Compound	Symmetry	System	Functional	Remark	Result
monoclinic ZrO2	P21/c	Nb on Zr's site, net spin 0 μB at charge +1 and 1 μB at charge 0	HSE06	-	generalised configuration coordinate offset ΔQ between the +1 and 0 charge states 1.26 amu^½ Å; largest shift in atomic position between the relaxed +1 and 0 charge states 0.11 Å
rutile titanium dioxide	P4<sub>2</sub>/mnm	Re<sub>Ti</sub> center, net magnetization 2 μB (q = +1), 3 μB (q = 0), metastable geometry for q = +1	HSE06	depends on the cell's size	generalised configuration coordinate offset ΔQ between the +1 and 0 charge states 2.32 amu^½ Å; largest shift in atomic position between the relaxed +1 and 0 charge states 0.10 Å
α-quartz SiO2	P3221	Zr on Si's site next to a vacancy of Si, net spin 0 μB at charge -2 and 1 μB at charge -3, in a metastable form at charge -2	HSE06	it has rearranged away from the named sites; the same atoms are lower as another defect; one charge is never the lowest (negative U); an unsure charge correction	generalised configuration coordinate offset ΔQ between the -2 and -3 charge states 7.96 amu^½ Å; largest shift in atomic position between the relaxed -2 and -3 charge states 0.82 Å
H interstitial near the interface of fully strained Al<sub>0.25</sub>Ga<sub>0.75</sub>As on GaAs(001)	-	0.1 Å into GaAs from interface 1, bonded to 1 As + 1 Ga at charge +1 and to 1 Ga at charge -1	HSE06	one site in one model; a metastable level; this method missed its lab check; includes rebonding	mass-weighted structural difference between the equilibrium geometries in charge states 0 and -1 9.9 amu^½ Å
As-site O near the Al<sub>2</sub>O<sub>3</sub>/In<sub>0.5</sub>Ga<sub>0.5</sub>As(001) interface with arsenic-terminated In<sub>0.5</sub>Ga<sub>0.5</sub>As	-	at 7.3 Å into In<sub>0.5</sub>Ga<sub>0.5</sub>As off interface 1, the As-terminated In<sub>0.5</sub>Ga<sub>0.5</sub>As (001) upper face bordering Al<sub>2</sub>O<sub>3</sub>, with bonds to 2 Ga and 2 In	HSE06	one site in one model; a metastable level; this method missed its lab check; includes rebonding	mass-weighted structural difference between the equilibrium geometries in charge states 0 and -1 13.2 amu^½ Å
cubic diamond (carbon)	-	Y<sub>C</sub> center, spin-polarized, total moment 1 μB at charge state 0 and 0 μB at charge state -1	HSE06	-	generalised configuration coordinate offset ΔQ between the 0 and -1 charge states 2.97 amu^½ Å; largest shift in atomic position between the relaxed 0 and -1 charge states 0.29 Å
diamond-cubic germanium	Fd-3m	O<sub>i</sub>–N<sub>Ge</sub> complex, spin-polarized, total moment 0 μB at charge state +1 and 1 μB at charge state 0	HISS	-	generalised configuration coordinate offset ΔQ between the +1 and 0 charge states 6.63 amu^½ Å; largest shift in atomic position between the relaxed +1 and 0 charge states 0.61 Å
IGZO	P2/m	O<sub>i</sub>–Al<sub>Ga</sub> complex, cation-ordered structure, total magnetic moment 0 μB for q = +2 and 1 μB for q = +1	HISS	-	generalised configuration coordinate offset ΔQ between the +2 and +1 charge states 8.99 amu^½ Å; largest shift in atomic position between the relaxed +2 and +1 charge states 0.92 Å
diamond cubic silicon	Fd-3m	Se<sub>Si</sub>–S<sub>Si</sub> complex, spin-polarized, total moment 0 μB at charge state +2 and 1 μB at charge state +1	HISS	-	generalised configuration coordinate offset ΔQ between the +2 and +1 charge states 0.53 amu^½ Å; largest shift in atomic position between the relaxed +2 and +1 charge states 0.02 Å
zinc-blende Si<sub>0.5</sub>Ge<sub>0.5</sub>	F-43m	Va<sub>Ge</sub>–C<sub>Si</sub> complex, atomically ordered alloy, net magnetization 0 μB/cell (q = 0), 1 μB/cell (q = -1)	r²SCAN	the same atoms are lower as another defect; the spin is unsure; may be a broken-symmetry spin state	generalised configuration coordinate offset ΔQ between the 0 and -1 charge states 5.25 amu^½ Å; largest shift in atomic position between the relaxed 0 and -1 charge states 0.52 Å
monoclinic gallium(III) oxide	-	Va<sub>O</sub>–N<sub>O</sub> complex, at O sites with 4 Ga neighbors (average 2.01 Å) and 3 Ga neighbors (average 1.87 Å), spin moment 0 μB in the +3 charge state and 1 μB in the +2 charge state	HISS	the pair isn't bound at some charges	generalised configuration coordinate offset ΔQ between the +3 and +2 charge states 4.47 amu^½ Å; largest shift in atomic position between the relaxed +3 and +2 charge states 0.59 Å
C vacancy near the interface of SiO<sub>2</sub> on the polar faces of 4H-SiC (model 3)	-	distance 3.2 Å into the 4H-SiC layer from interface 2, 4H-SiC C-face (000-1) / SiO<sub>2</sub>, site with 4 bonds to Si	HSE06	one site in one model; includes a wider rearrangement of the stack; the carrier is trapped on other atoms nearby; involves a charge that breaks a bond of the interface's own; this method missed its lab check; includes rebonding	mass-weighted structural difference between the equilibrium geometries in charge states 0 and -2 9.6 amu^½ Å
monoclinic hafnia	P2<sub>1</sub>/c	N<sub>i</sub>–Ti<sub>Hf</sub> complex, net magnetization 0 μB (q = -1), 1 μB (q = -2), metastable geometry for q = -1	HISS	one charge is never the lowest (negative U)	generalised configuration coordinate offset ΔQ between the -1 and -2 charge states 1.57 amu^½ Å; largest shift in atomic position between the relaxed -1 and -2 charge states 0.11 Å
4H-SiC	P63mc	Sc on Si's site next to interstitial C, on the quasi-cubic site of Si, net spin 0 μB at charge -1 and 1 μB at charge -2	DD-r2SCAN	-	generalised configuration coordinate offset ΔQ between the -1 and -2 charge states 1.11 amu^½ Å; largest shift in atomic position between the relaxed -1 and -2 charge states 0.11 Å
β-silicon nitride	-	H<sub>i</sub>–Va<sub>N</sub> complex, N site with Si coordination number 3 and average bond distance 1.73 Å, supercell moment 1 μB for charge +1, 0 μB for charge 0, metastable atomic arrangement for charge +1	r²SCAN	one charge is never the lowest (negative U)	generalised configuration coordinate offset ΔQ between the +1 and 0 charge states 2.76 amu^½ Å; largest shift in atomic position between the relaxed +1 and 0 charge states 0.34 Å
wurtzite gallium nitride	P6<sub>3</sub>mc	Va<sub>Ga</sub>–Be<sub>Ga</sub> complex, spin-polarized, total moment 2 μB at charge state -2 and 1 μB at charge state -3	r²SCAN	the pair isn't bound at some charges	generalised configuration coordinate offset ΔQ between the -2 and -3 charge states 1.38 amu^½ Å; largest shift in atomic position between the relaxed -2 and -3 charge states 0.08 Å
oxygen vacancy (V_O) close to the interface between amorphous Al<sub>2</sub>O<sub>3</sub> and amorphous SiO<sub>2</sub>	-	3.2 Å deep in the a-Al<sub>2</sub>O<sub>3</sub> layer measured from interface 2, bonded to 3 Al	HSE06	one site in one model; not converged with the cell's size; an unsure charge correction; a lower structure may be missing; this method missed its lab check; includes rebonding	mass-weighted structural difference between the equilibrium geometries in charge states +2 and 0 18.1 amu^½ Å
α-aluminum oxide	R-3c	Al<sub>i</sub> center, spin-polarized, total moment 0 μB at charge state +3 and 1 μB at charge state +2	r²SCAN	one charge is never the lowest (negative U)	generalised configuration coordinate offset ΔQ between the +3 and +2 charge states 2.75 amu^½ Å; largest shift in atomic position between the relaxed +3 and +2 charge states 0.29 Å
wurtzite AlN	P63mc	Pd on Al's site, net spin 3 μB at charge 0 and 2 μB at charge -1	HISS	-	generalised configuration coordinate offset ΔQ between the 0 and -1 charge states 0.88 amu^½ Å; largest shift in atomic position between the relaxed 0 and -1 charge states 0.13 Å
CuAu-type In<sub>0.5</sub>Ga<sub>0.5</sub>As	-	Ti<sub>Ga</sub> center, spin-polarized, total moment 0 μB at charge state +1 and 1 μB at charge state 0	DD-r2SCAN	-	generalised configuration coordinate offset ΔQ between the +1 and 0 charge states 1.57 amu^½ Å; largest shift in atomic position between the relaxed +1 and 0 charge states 0.06 Å
zinc-blende indium phosphide	-	Pd<sub>In</sub> center, spin-polarized, total moment 3 μB at charge state 0 and 2 μB at charge state -1	DD-r2SCAN	the spin is unsure	generalised configuration coordinate offset ΔQ between the 0 and -1 charge states 2.68 amu^½ Å; largest shift in atomic position between the relaxed 0 and -1 charge states 0.11 Å
rutile SnO2	P42/mnm	N on O's site, net spin 1 μB at charge +4 and 2 μB at charge +3, in a metastable form at charge +3	HISS	it has rearranged away from the named sites; the same atoms are lower as another defect; one charge is never the lowest (negative U)	generalised configuration coordinate offset ΔQ between the +4 and +3 charge states 3.43 amu^½ Å; largest shift in atomic position between the relaxed +4 and +3 charge states 0.20 Å
c-boron nitride	-	B<sub>N</sub> center, spin-polarized, total moment 1 μB at charge state -1 and 0 μB at charge state -2	r²SCAN	-	generalised configuration coordinate offset ΔQ between the -1 and -2 charge states 0.60 amu^½ Å; largest shift in atomic position between the relaxed -1 and -2 charge states 0.09 Å
near-interfacial O_i defect in an a-ZrO<sub>2</sub>/a-SiO<sub>2</sub> stack	-	0.8 Å from interface 1 in a-ZrO<sub>2</sub>, bonded to 2 O for q = +2 and to 3 Zr for q = -2	HSE06	one site in one model; a metastable level; the defect moves or rebonds away from this site; not converged with the cell's size; its depth differs with its charge; this method missed its lab check; includes rebonding	mass-weighted structural difference between the equilibrium geometries in charge states 0 and -1 23.5 amu^½ Å
B1 magnesium oxide	-	C<sub>O</sub> center, spin-polarized, total moment 0 μB at charge state +6 and 1 μB at charge state +5	HISS	it has rearranged away from the named sites; one charge is never the lowest (negative U); an unsure charge correction	generalised configuration coordinate offset ΔQ between the +6 and +5 charge states 1.95 amu^½ Å; largest shift in atomic position between the relaxed +6 and +5 charge states 0.22 Å
hexagonal lanthana	-	C<sub>O</sub> center, net magnetization 0 μB (q = +6), 1 μB (q = +5), metastable geometry for q = +5	DD-r2SCAN	it has rearranged away from the named sites; one charge is never the lowest (negative U); an unsure charge correction	generalised configuration coordinate offset ΔQ between the +6 and +5 charge states 6.72 amu^½ Å; largest shift in atomic position between the relaxed +6 and +5 charge states 0.71 Å
near-interfacial nitrogen vacancy in the Al<sub>2</sub>O<sub>3</sub>/Al<sub>0.25</sub>Ga<sub>0.75</sub>N(0001) system	-	in Al<sub>0.25</sub>Ga<sub>0.75</sub>N, 3.5 Å from interface 2 (Al<sub>0.25</sub>Ga<sub>0.75</sub>N (000-1), N face, against Al<sub>2</sub>O<sub>3</sub>), 4 Ga neighbours	HSE06	one site in one model; not converged with the cell's size; this method missed its lab check; includes rebonding	mass-weighted structural difference between the equilibrium geometries in charge states +3 and +1 8.6 amu^½ Å
zinc-blende gallium phosphide	F-43m	Re<sub>Ga</sub> center, spin-polarized, total moment 1 μB at charge state +1 and 0 μB at charge state 0	HSE06	-	generalised configuration coordinate offset ΔQ between the +1 and 0 charge states 0.99 amu^½ Å; largest shift in atomic position between the relaxed +1 and 0 charge states 0.04 Å
cubic gallium arsenide	-	Va<sub>As</sub>–C<sub>As</sub> complex, spin-polarized, total moment 0 μB at charge state +2 and 1 μB at charge state +1	r²SCAN	one charge is never the lowest (negative U)	generalised configuration coordinate offset ΔQ between the +2 and +1 charge states 5.27 amu^½ Å; largest shift in atomic position between the relaxed +2 and +1 charge states 0.50 Å
near-interface interstitial O atom in the Al<sub>2</sub>SiO<sub>5</sub>-on-GaN(0001) stack	-	1.3 Å into the GaN from interface 2, the N face, (000-1), of GaN against Al2SiO5, bonded to 4 Ga at charge +2, bonded to 3 Ga at charge -2	HSE06	one site in one model; includes a wider rearrangement of the stack; this method missed its lab check; includes rebonding	mass-weighted structural difference between the equilibrium geometries in charge states 0 and -2 8.8 amu^½ Å
cubic scandia	Ia-3	N<sub>O</sub> center, spin-polarized, total moment 0 μB at charge state +1 and 1 μB at charge state 0	HSE06	-	generalised configuration coordinate offset ΔQ between the +1 and 0 charge states 4.30 amu^½ Å; largest shift in atomic position between the relaxed +1 and 0 charge states 0.72 Å
near-interfacial Cl_i defect in an a-HfO<sub>2</sub>/a-In<sub>3</sub>GaZn<sub>2</sub>O<sub>8</sub> stack	-	0.3 Å into amorphous In<sub>3</sub>GaZn<sub>2</sub>O<sub>8</sub> from interface 2, bonded to 1 O + 1 Zn at charge +1 and to 2 Hf + 1 Zn at charge -1	HSE06	one site in one model; a metastable level; the glass itself may hold the carrier; includes a wider rearrangement of the stack; not converged with the cell's size; this method missed its lab check; includes rebonding	mass-weighted structural difference between the equilibrium geometries in charge states +1 and 0 14.3 amu^½ Å